gas-phase reaction Zn(tBu)2 → ZnH(tBu) + Me2C=CH2 / r²SCAN-D4//PBE0-D3(BJ) (remark: not checked against measurements) / ΔH^‡(298 K), single step 169.9 kJ mol⁻¹
180° domain wall on the (31-40) plane in wurtzite CdS, array of kinks spaced 3.5 cells apart on an IDB*, wall moves as the kinks move, -3% equibiaxial strain in the (0001) plane / PBEsol (remark: not checked against measurements) / domain wall formation energy (DWE) 141.9 mJ/m² / domain-wall migration barrier per unit area 66.4 mJ/m² / difference in polarization between the domains on either side of the wall 119.2 μC/cm2
anatase TiO₂ supercell of 16 formula units with 1 Sr substituting for Ti and 2 F for O, energetically most favorable arrangement found, stress-free cell (P-4m2), referred to ideal anatase axes with a ≤ b, mechanically clamped single-domain response at 0 K / LDA (remark: the same calculation in r2SCAN+rVV10 missed its lab check) / dielectric constant along b between fields of ±1 MV/cm 43.1 / induced polarization ΔP along b at E = 1 MV/cm 3.73 μC/cm2 / charged energy density for a b-axis field of 1 MV/cm 1.86 J/cm³
rock-salt MgO, sulfur replacing oxygen, lowest-energy structure taken separately for each charge / HSE06 (remark: not checked against measurements) / algebraically smallest eigenvalue of Pij, the elastic dipole tensor, in the +2 charge state with EF at the valence-band edge (positive if the crystal expands) 12.3 eV / intermediate principal value of the elastic dipole tensor (positive = expansive) for charge state +2, Fermi level at the VBM 20.9 eV / largest eigenvalue of the defect force-dipole tensor at charge +2, with the Fermi level at the valence band edge (positive when the defect expands the lattice) 33.1 eV
Si (Fd-3m), ordered Al-for-Si substitution (1 per 16 Si sites), neutral Si₁₅Al supercell, space group F-43m, uniaxial tension along [111], all other stress components relaxed / r2SCAN / lateral strain normal to both the tensile axis and [1-10] at 15% elongation -2.2 % / lateral strain normal to both the tensile axis and [1-10] at 17.5% elongation -2.3 % / lateral strain normal to both the tensile axis and [1-10] at 18.8% elongation -2.4 % / lateral strain normal to both the tensile axis and [1-10] at 20% elongation -2.5 % / lateral strain normal to both the tensile axis and [1-10] at 21.2% elongation -2.6 % / lateral strain normal to both the tensile axis and [1-10] at 22.5% elongation -2.6 %
alpha-Al₂O₃ (R-3c), silicon replacing aluminum, +1 charge state, excluding phonon scattering by free carriers, isotropic average / r²SCAN + T-matrix and Boltzmann transport (remark: this method missed its lab check on dopants that give free carriers; the defect's scattering is probably a little low) / lattice thermal conductivity (LTC) with 1 × 10^17 defects/cm^3 at T = 300 K 39.5 W m-1 K-1 / κph (T = 300 K, n_def = 1 × 10¹⁸ cm⁻³) 39.5 W m-1 K-1 / phononic thermal conductivity at 300 K with 1 × 10¹⁹ defects per cubic centimetre 39.4 W m-1 K-1 / κ_latt(300 K) at a defect concentration of 1×10²⁰ cm⁻³ 38.1 W m-1 K-1 / κph (T = 300 K, n_def = 1 × 10²¹ cm⁻³) 31.6 W m-1 K-1
CO₂ adsorbed on (10-11)-oriented ε-TaN terminated by nitrogen atoms / r²SCAN+rVV10//rev-vdW-DF2 (remark: the same calculation in rev-vdW-DF2 missed its lab check on binding energies) / ΔG_ads (harmonic approximation, 200 °C, 10 Pa) -1.69 eV / ΔG_ads (harmonic approximation, 300 °C, 10 Pa) -1.44 eV / ΔG_ads (harmonic approximation, 400 °C, 10 Pa) -1.18 eV
CoO(OH) + OH dissociation channel of the isolated CoO(OH)₂ molecule / PBE0-D3(BJ)//ωB97X-D3(BJ) (remark: not checked against measurements; the double hybrid and the other functionals disagree) / BDE at 0 K 2.14 eV
clean (010) face of orthorhombic NiSi (Pnma, shortest axis b), surface Si atom (bonded to 4 Ni and Si, and to O of the adsorbate; 0.1 Å above the adsorbate-free surface's top heavy atom; one of 2 alike) beside reacted CF3COOH (split into OH (on Si) and C2F3O (on Ni and Si)), at a coverage of 0.89/nm² / RPBE ΔSCF on r²SCAN+rVV10 geometries (remark: its lab check passed, but had no case like this; the thin slab distorts; the surface is metastable, as it has a lower form; other products may be lower) / Si 2p3/2 core-level binding energy (CLBE, Fermi-level reference, aligned to one measured peak) 99.79 eV / Si 2p3/2 core-level shift with respect to the substrate line 0.12 eV
adsorbed SiBr₂Cl₂ on Si–Ti-terminated C54-TiSi₂(131) (lattice constants ordered a < b < c) / optB88-vdW//rev-vdW-DF2 (remark: the same calculation in rev-vdW-DF2 missed its lab check; some starts fell apart, so it may be short-lived) / adsorption energy E_ads (negative = bound) -0.98 eV / formation energy (gas-phase reference states: HCl, SiH₄, HBr, H₂) -4.14 eV
4H-SiC, niobium replacing silicon, 4H, Si(k) site, q = +1, defect concentration 1×10²⁰ cm⁻³, free-carrier scattering neglected, directionally averaged / PBEsol (partly with r²SCAN force constants) + T-matrix and Boltzmann transport (remark: the same calculation in r2SCAN missed its lab check on dopants that give free carriers; the defect's scattering is probably a little low; from a small supercell, whose images affect the defect strongly) / κ_lat at 300 K with boundary scattering (L = 20 nm) 24.5 W m-1 K-1 / κ_lat at 300 K with boundary scattering (L = 100 nm) 50.1 W m-1 K-1 / κ_lat at 300 K with boundary scattering (L = 1000 nm) 81.3 W m-1 K-1
fluorinated silicate glass (SiOF) containing 7 at.% F (Si₃₆F₈O₆₈ cell), one NO molecule, most stable site in a single supercell, center 3.01 Å from the nearest unperturbed host atom, shortest guest–host distance d(N–F) = 2.92 Å / r²SCAN+rVV10 (remark: not checked against measurements; the glass is a bond-switching model; the search can miss sites where the gas takes an electron or reacts) / solution energy (relative to the free gas, negative if bound) -0.27 eV / ZPE correction to the solution energy 0.02 eV
bare W(110), Mo(CO)6 adsorbed on a full inhibitor layer of 1-hexyne (bound by BuCCH → C6H9* + ½ H2; 5.4 per nm²), 1.48 nm² cell, gas at 10 Pa / transition-state theory on rev-vdW-DF2//r²SCAN+rVV10 (remark: not checked against measurements; with estimated vibrations) / log10 θeq of the intact molecule at 250 °C, neglecting reactions -10.1
wurtzite AlN with Si on 18.8% of the cation sites and compensating vacancies on 6.25% of the cation sites, stress-free, one quasi-random Al36Si9N48 cell, lowest unconstrained path found for polarization reversal in 48 formula units / r²SCAN+rVV10 / saddle-point volume per cation site 20.50 Å³ / c/a ratio in the transition-state geometry 1.617 / calculated band gap (at the transition state) 3.62 eV
monoclinic Ga₂O₃, nitrogen–vacancy defect pair (N_O–V_O), lowest-energy structure taken separately for each charge / DD-r²SCAN (remark: the supercell may bias an open shell's anisotropy; not checked against measurements) / linear strain dependence of the formation energy under in-plane biaxial tension on (001), defect charge +2, Fermi level pinned at the valence band edge -87 meV/% / linear coefficient of E_f(ε) for uniaxial stress in the [100] direction, ε > 0 in tension, charge state +2, εF at the VBM -6 meV/%
adsorbate-free Cu(111) against model SiOCH (methylated a-SiO₂, 2.8 Si-bound CH₃ and 1.4 OH per square nanometre), initial uptake of (ethylcyclopentadienyl)(pyrrolyl)ruthenium after the inhibitor bis(dimethylamino)dimethylsilane (100 Pa; a full layer wherever it stays), under 10 Pa of precursor / transition-state theory on rev-vdW-DF2//r²SCAN+rVV10 (no better than guessing on published processes) (remark: this method missed its lab check on sticking probabilities; first steps on ideal surfaces, not a film's selectivity; one patch of a glass that a learned potential made; the limits are for a further step that takes 1 s or no time; the slab may have a lower form; this approach missed its lab check on selectivity; uptake on Cu(111) may be too high; uptake on SiOCH is rough) / lower estimate of log10 of the relative uptake rate, Cu(111) vs. SiOCH, at T = 150 °C 8.0 / lower estimate of log10 of the relative uptake rate, Cu(111) vs. SiOCH, at T = 250 °C 5.7 / lower estimate of log10 of the relative uptake rate, Cu(111) vs. SiOCH, at T = 350 °C 4.5 / upper limit of log10 of the uptake rate on Cu(111) over that on SiOCH at 150 °C 17.1 / upper limit of log10 of the uptake rate on Cu(111) over that on SiOCH at 250 °C 8.2 / upper limit of log10 of the uptake rate on Cu(111) over that on SiOCH at 350 °C 6.5